amorphous indium-zinc oxide (1:2 In:Zn), In atom (bonded to 5 O; 2.75 Å from the defect) at interstitial H (charge +1; as a hydroxyl; nearest metals Zn at 2.4 Å, Zn at 2.5 Å, Zn at 2.6 Å, In at 2.7 Å and Zn at 3.0 Å)
functional: r²SCAN
remark: not checked against measurements; a learned potential made the glass; without the cell's charged background, about 0.2 eV higher per unit of positive charge; with the core hole its sign may differ
In 1s BE shift (initial state only) vs. mean In BE of the defect-free film: 0.06 eV
In 1s binding energy shift without final-state effects, relative to the same atom in the absence of the defect: 0.12 eV

a-In–Ga–Zn–O with cation ratio In:Ga:Zn = 2:3:1, In atom (neighbours O at 2.00, 2.04, 2.08 and 2.12 Å; nearest metal Zn at 2.93 Å; 2.39 Å from the defect) at an O vacancy (charge +2; the missing O was bonded to 3 In and 1 Ga; nearest metals In at 2.4 Å, In at 2.4 Å, In at 2.5 Å, Ga at 2.6 Å and Ga at 2.6 Å)
functional: r²SCAN
remark: not checked against measurements; a learned potential made the glass; includes a lasting rearrangement of the glass; without the cell's charged background, about 0.2 eV higher per unit of positive charge; with the core hole its sign may differ
In 1s BE shift (initial state only) vs. mean In BE of the defect-free film: 0.30 eV
In 1s binding energy shift without final-state effects, relative to the same atom in the absence of the defect: 0.60 eV